{"compound": "amorphous In-Zn mixed oxide with a molar In-to-Zn ratio of 1:2", "system": "In atom (bonded to 4 O and 1 H; to 5 O without the defect; 1.83 Å from the defect) at interstitial H (charge -1; as H on metal; nearest metals Zn at 1.6 Å, In at 1.8 Å, Zn at 2.3 Å, Zn at 3.3 Å and In at 3.4 Å)", "method": "r²SCAN", "remark": "such values missed their lab check, which had only other elements; a learned potential made the glass; usually not the lowest form at this charge", "quadrupole coupling C_Q of ¹¹⁵In [MHz]": -194, "field-gradient asymmetry η": 0.85}
{"compound": "monolayer puckered SnSe (free-standing) containing F_Se", "method": "r2SCAN+rVV10+SOC", "remark": "one charge is never the lowest in HSE06 (negative U); such values missed their lab check", "transition level above valence band (+1/0) [eV]": 1.00, "transition level below conduction band (+1/0) [eV]": 0.30, "transition level relative to the vacuum level (+1/0) [eV]": -3.65, "transition level above valence band (0/-1) [eV]": 0.83, "transition level below conduction band (0/-1) [eV]": 0.47, "transition level relative to the vacuum level (0/-1) [eV]": -3.81}
{"compound": "interstitial O in a stack of amorphous HfO2 and amorphous SiO2 between TiN(001) electrodes with 1.7 more O per nm²", "system": "9.4 Å from the electrode's outer plane at interface 1 (with the amorphous HfO2) and 2.8 Å from the boundary between the oxides, in the amorphous HfO2, 8.6×10¹³ per cm²", "method": "r²SCAN", "remark": "one site in one model; includes another atom's leaving its site; the charge is unsure", "charge state at the electrode's Fermi level [e]": -2}
{"compound": "bare Al(111)", "system": "band of the Hf-N stretch of N bonded to two C and Hf (mixed with the rock of CH3 bonded to N; 2 modes per cell) at the reacting site after the step Hf(NMe2)4 → Hf(NMe2)3* + NMe2*, 1.1 nm² cell", "method": "rev-vdW-DF2", "remark": "not checked against measurements; the product may have lower forms", "infrared intensity (per cell, field normal to the surface) [km/mol]": 5.0}
{"compound": "amorphous In-Ga mixed oxide with a molar In-to-Ga ratio of 1:2", "system": "O atom (bonded to 1 In and 2 Ga; 2.61 Å from the defect) at an O vacancy holding two H (charge 0; as two H on metals; the missing O was bonded to 3 Ga; nearest metals Ga at 1.9 Å, Ga at 2.3 Å, Ga at 2.7 Å, Ga at 3.0 Å and Ga at 3.3 Å)", "method": "r²SCAN", "remark": "not checked against measurements; a learned potential made the glass; includes a lasting rearrangement of the glass; with the core hole its sign may differ", "initial-state O 1s binding-energy shift (relative to its element's mean in the defect-free film) [eV]": -0.82, "initial-state O 1s binding-energy shift (relative to the same atom without the defect) [eV]": -0.53}
{"compound": "TaN", "space_group": "P-62m", "system": "dissolved Ni, rich limits set by the pure elements or spontaneous vacancies, ignoring other compounds", "method": "RPBE on r2SCAN geometries", "remark": "not checked against measurements; may not be converged with the cell's size; this route is in doubt", "equilibrium activation energy of diffusion as an interstitial, from its most stable site (Ta-rich) [eV]": 4.17, "equilibrium activation energy of diffusion as an interstitial, from its most stable site (N-rich) [eV]": 6.14}
{"compound": "gaseous triazole", "system": "name: 1,2,4-triazole", "method": "binary-encounter-Bethe (BEB) theory on G0W0 levels//ωB97X-D3(BJ)", "remark": "not checked against measurements", "total electron-impact ionization cross section at 12 eV [Å²]": 0.339, "total electron-impact ionization cross section at 15 eV [Å²]": 1.30, "total electron-impact ionization cross section at 20 eV [Å²]": 3.17, "total electron-impact ionization cross section at 30 eV [Å²]": 6.23, "total electron-impact ionization cross section at 50 eV [Å²]": 9.07, "total electron-impact ionization cross section at 70 eV [Å²]": 9.87}
{"compound": "H-covered 4H-SiC(0001) with bilayer steps", "system": "band of the bend of CH bonded to three Si (mixed with the antisymmetric Si-C stretch of CH bonded to three Si; 4 modes per cell) at the reacting site before the step H* + H* → H2(g) (at two neighbouring atoms of a step's edge (C-H and C-H); with very narrow terraces), 2.6 nm² cell", "method": "GGA-PBEsol", "remark": "not checked against measurements; rough, from few k-points", "infrared intensity (per cell, summed over both in-plane directions) [km/mol]": 480}
{"compound": "bilayer of GaSe-type GaInS2 (S-In-Ga-S from the bottom) on SnSe2 in AbC AccA stacking", "system": "sites lettered from the bottom, anions in capitals, strained to a common lattice", "method": "rev-vdW-DF2 with spin-orbit coupling", "remark": "not checked against measurements", "calculated band gap [eV]": 0.57}
{"compound": "amorphous In-Zn mixed oxide with a molar In-to-Zn ratio of 1:1", "system": "90 O atoms, defect-free, quenched sample 7", "method": "LAK on r2SCAN geometries", "remark": "such values missed their lab check; a learned potential made the glass", "mean size of the quadrupole coupling C_Q of ¹⁷O (over all) [MHz]": 2.71, "mean size of the quadrupole coupling C_Q of ¹⁷O (over the 21 bonded to 3 metals) [MHz]": 4.23, "mean size of the quadrupole coupling C_Q of ¹⁷O (over the 69 bonded to 4 metals) [MHz]": 2.25}
{"compound": "gaseous PdCpH", "system": "name: (cyclopentadienyl)hydridopalladium", "method": "ωB97M-V//ωB97X-D3(BJ)", "remark": "not checked against measurements; spin-contaminated; lacks the spin-orbit correction", "anion vertical detachment energy [eV]": 2.27}
{"compound": "Al(hfac)(CH3) adsorbed on Al/Cu-terminated η2-CuAl(001) (axes b < c < a)", "system": "hfac: hexafluoroacetylacetonate", "method": "r2SCAN+rVV10//rev-vdW-DF2", "remark": "the same calculation in rev-vdW-DF2 missed its lab check", "formation energy (against Al(s), CH4(g), H2O(g), HF(g) and H2(g)) [eV]": 6.33}
{"compound": "GaN(0001), with OH on three in four of the top Ga atoms and H2O on the rest", "system": "F atom (in F6Mo; bonded to Mo; accepting an H bond from O; one of 4 alike) of reacted MoF6 (turned into F6MoO (with O from the slab, on Ga)), coverage 0.95 per nm²", "method": "r2SCAN ΔSCF on r2SCAN+rVV10 geometries", "remark": "not checked against measurements; the slab has an unscreened polarization field; the surface is metastable, as it has a lower form; other products may be lower", "core-level F 1s binding-energy shift (relative to F bonded to Mo in gaseous MoF6) [eV]": -3.28, "initial-state part of the F 1s shift (relative to F bonded to Mo in gaseous MoF6) [eV]": -2.11, "final-state (screening) part of the F 1s shift (relative to F bonded to Mo in gaseous MoF6) [eV]": -1.17}
{"compound": "hexagonal GeO₂", "system": "F dopant on an O site neighboring a F dopant on an O site, charge 0", "method": "r²SCAN", "remark": "such values missed their lab check", "initial-state Ge 2p binding-energy shift from the perfect crystal (one atom 0.4 Å from the defect's centre) [eV]": 0.25, "initial-state O 1s binding-energy shift from the perfect crystal (one atom 1.9 Å from the defect's centre) [eV]": -0.10, "initial-state O 1s binding-energy shift from the perfect crystal (one atom 2.1 Å from the defect's centre) [eV]": 0.01, "initial-state Ge 2p binding-energy shift from the perfect crystal (one atom 2.1 Å from the defect's centre) [eV]": 0.13, "initial-state O 1s binding-energy shift from the perfect crystal (one atom 3.3 Å from the defect's centre) [eV]": -0.05, "initial-state O 1s binding-energy shift from the perfect crystal (one atom 3.4 Å from the defect's centre) [eV]": 0.00}
{"compound": "rhombohedral AlLaO₃", "space_group": "R-3c", "system": "Fe dopant on an Al site, in its lowest form at each charge", "method": "HSE06", "remark": "rough, as the host's stress is far from linear; the supercell may bias an open shell's anisotropy; not checked against measurements", "slope of the formation energy with tensile biaxial strain in the (001) plane (charge 0) [meV/%]": -144, "slope of the formation energy with tensile strain under uniaxial stress along [100] (charge 0) [meV/%]": -32}
{"compound": "gaseous Si2H5", "system": "name: disilanyl radical", "method": "binary-encounter-Bethe (BEB) theory on G0W0 levels//ωB97X-D3(BJ)", "remark": "not checked against measurements", "total electron-impact ionization cross section at 10 eV [Å²]": 0.242, "total electron-impact ionization cross section at 12 eV [Å²]": 0.683, "total electron-impact ionization cross section at 15 eV [Å²]": 2.18, "total electron-impact ionization cross section at 20 eV [Å²]": 4.70, "total electron-impact ionization cross section at 30 eV [Å²]": 7.81, "total electron-impact ionization cross section at 50 eV [Å²]": 9.43}
{"compound": "(0001) face of wurtzite-structure ZnO after hydroxylation, carrying 5.6 OH bridges per nm²", "system": "surface O atom (bonded to Zn, and to C of the adsorbate; accepting an H bond from O; 0.6 Å above the adsorbate-free surface's top heavy atom) beside intact adsorbed hexafluoroacetylacetone (enol), coverage 0.92 per nm²", "method": "r2SCAN ΔSCF on r2SCAN+rVV10 geometries", "remark": "its lab check passed, but had no case like this; the slab has an unscreened polarization field; a bond of the surface opens", "final-state (screening) part of the O 1s shift (relative to the substrate's own line) [eV]": 1.06}
{"compound": "In-Ga-Zn oxide (amorphous, 3:1:1 metal atomic ratio)", "system": "Ga atom (with a share of the trapped electrons; neighbours O at 1.84, 1.87 and 1.87 Å; nearest metal In at 2.60 Å; 3.5 Å from the defect) at an O vacancy holding one H (charge -1; as H on metal; the missing O was bonded to 4 In; nearest metals In at 2.2 Å, In at 2.3 Å, In at 2.5 Å, In at 2.6 Å and Ga at 3.5 Å)", "method": "r²SCAN", "remark": "a learned potential made the glass; it may ionize in a larger cell; metals trap two of the electrons, and in HSE06 such forms are almost never as stable as charge +1", "gain of s electrons in the atom's sphere (relative to the same atom without the defect)": 0.14}
{"compound": "cubic GaP", "system": "Os dopant on a Ga site, charge 0, spin 1/2, about C3v symmetry, nucleus: P with 1 Os at 2.27 Å and 3 Ga at 2.37 to 2.40 Å, 2.27 Å from the atom with the most spin, mean of 3 alike", "method": "r2SCAN on HSE06 geometries", "remark": "the isotropic part lacks core polarization", "isotropic ³¹P hyperfine coupling a [MHz]": -20.9, "axial ³¹P hyperfine coupling b (A∥ = a + 2b) [MHz]": 5.06}
{"compound": "(101) face of α-cristobalite SiO₂ carrying 4.9 NH₂ per nm²", "system": "etch step (*O)3SiF + HF(g) → (*O)2SiF2 + *OH (HF breaking the Si-O back bond), 1.63 nm² cell", "method": "r2SCAN+rVV10", "remark": "the surface is metastable, as it has a lower form", "highest occupied level of the slab (before the step, relative to vacuum) [eV]": -5.86, "lowest unoccupied level of the slab (before the step, relative to vacuum) [eV]": -0.60, "change in the cell's outward dipole (at the transition state, from the surface before the step) [e Å]": -0.15}
{"compound": "amorphous In-Ga mixed oxide with a molar In-to-Ga ratio of 2:1", "system": "O atom (bonded to 3 In and 1 Ga at 2.10 to 2.22 Å), defect-free, quenched sample 5", "method": "LAK on r2SCAN geometries", "remark": "such values missed their lab check; a learned potential made the glass", "quadrupole coupling C_Q of ¹⁷O [MHz]": -2.16}
{"compound": "a free-standing (010) film of 4 cation layers cut from polar orthorhombic (Pca21) Hf0.5Zr0.5O2", "system": "polar axis c, Hf and Zr in alternate planes, with 2 H2O taken up on each face per 27 Å² cell", "method": "HSE06 on r2SCAN+rVV10 geometries", "remark": "not checked against measurements; the bare film is only metastable; sensitive to the arrangement of H", "change in ionisation energy from the bare film (from the bulk band edge, mean of both faces) [eV]": -0.46}
{"compound": "amorphous In-Ga mixed oxide with a molar In-to-Ga ratio of 1:5", "system": "O atom (bonded to 1 In and 2 Ga at 1.84 to 2.16 Å), defect-free, quenched sample 4", "method": "LAK on r2SCAN geometries", "remark": "such values missed their lab check; a learned potential made the glass", "quadrupole coupling C_Q of ¹⁷O [MHz]": 5.57}
{"compound": "TiN(100), initially bare, with N swapped for 2 O at 5.6 nm⁻²", "system": "recoil ejection of Ti from the surface, kick along the outward normal to the Ti atom, which has 1 Ti-N and 4 Ti-O bonds to the surface and is outermost, 0.71 nm² cell at 0 K, one trajectory after a recoil of 14.67 eV", "method": "r2SCAN molecular dynamics", "magnetic moment within the Ti's atomic spheres (at 79.63 fs) [μB]": 2.31, "magnetic moment within the Ti's atomic spheres (at 99.28 fs) [μB]": 2.38, "magnetic moment within the Ti's atomic spheres (at 121.73 fs) [μB]": 2.39}
{"compound": "the reaction TiCpCl3* → TiCpCl2* + Cl* on Al-terminated Al3Ti(110) precovered with 17.1 Al per nm²", "system": "1.4 nm² cell", "method": "harmonic transition-state theory on optB88-vdW//rev-vdW-DF2", "remark": "the same calculation in rev-vdW-DF2 missed its lab check on clean surfaces' barriers; the path may rise further; only an estimate, as no saddle converged; may be too fast, as any rise to the separated fragments isn't counted", "log10 of the forward rate constant in s⁻¹ (200 °C)": 10.2, "log10 of the forward rate constant in s⁻¹ (300 °C)": 10.6, "log10 of the forward rate constant in s⁻¹ (400 °C)": 10.9, "log10 of the reaction probability per collision from the gas (300 °C)": 0.0}
{"compound": "reaction Rh(acac)(cod)* → Rh(cyclo[CH2CH2CHCHCH2CHCHCH])(acac)* + H* on Rh(111) precovered with 4.5 C2H5 per nm²", "system": "1.57 nm² cell, acac: acetylacetonate, cod: 1,5-cyclooctadiene", "method": "RPBE//rev-vdW-DF2", "remark": "any barrier to entering the layer is left out", "energy of the transition state relative to the gas-phase reactant [eV]": 2.77}
{"compound": "MgZnO2", "space_group": "Pmc21", "system": "S on O's site, an ordered alloy, on the 2a site with 2 Mg + 2 Zn neighbours at a mean 1.98 Å", "method": "r2SCAN with HSE06 band edges", "zero phonon line (electron capture at charge +1) [eV]": 2.99, "relaxation energy (electron capture at charge +1) [eV]": 0.41, "mean phonon energy (electron capture at charge +1) [meV]": 60, "lower bound on the Huang Rhys factor (electron capture at charge +1)": 6.8, "classical barrier to nonradiative capture (electron capture at charge +1) [eV]": 4.09, "emission width at 300 K (electron capture at charge +1) [eV]": 0.41}
{"compound": "fourth intermediate in the aqueous cleavage of the Si-N bond of Si(NH2)2(OH)-NH2 (a cluster model of silicon nitride) by HF with H3PO4", "system": "3 further explicit waters, etchant at 1 mol/L, its parts already together, associative path; at this point: adduct", "method": "ωB97M-V/SMD//B3LYP-D4", "Si-N Wiberg bond order (bond to the leaving group)": 0.51, "intrinsic atomic orbital charge on the central Si [e]": 1.89, "intrinsic atomic orbital charge on the leaving N [e]": -0.79, "Si-F Wiberg bond order (new bond)": 0.61}
{"compound": "m-Hf₀.₅Zr₀.₅O₂ (001) slab in vacuum (P21/c, 6 cation layers)", "system": "Hf and Zr in alternate planes, 2×1 cell, bare, doped with 2 Ga for Hf and 1 O vacancy per 53 Å² cell, dopants in the outermost cation layer at the face with the lower vacuum level before doping", "method": "LDA on r2SCAN+rVV10 geometries", "remark": "the same calculation in r2SCAN+rVV10 missed its lab check; the doped film is only metastable with the dopants in the middle", "segregation energy from the film's middle (negative if favorable) [eV per Ga]": -1.086}
{"compound": "a-InGaZnO₄ terminated by OH at an areal density of 6.9 nm⁻²", "system": "band of the bend of OH bonded to Ga and In (the higher in wavenumber of 2 such; one mode per cell) at the reacting site before the step O-SiH2(NHtBu)* + H2O → O-SiH2(OH)* + tBuNH2 (earlier: SiH2(NHtBu)2 binds at O-H and loses NHtBu as tBuNH2), 1.2 nm² cell", "method": "rev-vdW-DF2", "remark": "such values missed their lab check in r2SCAN+rVV10; one small patch, and a learned potential made the glass", "harmonic wavenumber [cm-1]": 1153}
{"compound": "monoclinic HfO₂", "space_group": "P2₁/c", "system": "Sr dopant on a Hf site neighboring the O vacancy, on the O site with 3 Hf neighbours at a mean 2.08 Å, net spin 1 μB at charge -1 and 0 μB at charge -2", "method": "DD-r2SCAN", "transition level above valence band (-1/-2) [eV]": 5.47, "transition level below conduction band (-1/-2) [eV]": 1.11}
{"compound": "gaseous TeO2Cl2", "system": "name: dichlorodioxotellurium", "method": "binary-encounter-Bethe (BEB) theory on G0W0 levels//ωB97X-D3(BJ)", "remark": "not checked against measurements", "electron-impact ionization rate coefficient (Maxwellian electrons, kT = 2 eV) [m³/s]": 1.4e-16, "electron-impact ionization rate coefficient (Maxwellian electrons, kT = 3 eV) [m³/s]": 1.6e-15, "electron-impact ionization rate coefficient (Maxwellian electrons, kT = 5 eV) [m³/s]": 1.3e-14, "electron-impact ionization rate coefficient (Maxwellian electrons, kT = 10 eV) [m³/s]": 8e-14}